Calculated properties

Task: estimate the r²SCAN result for Ca2Ir4GaGe3 [P-4m2].
Answer: absorption of a small sphere in water (400 to 700 nm) 19 μm²/μm³ and absorption of a small sphere in water (700 to 1350 nm) 5.6 μm²/μm³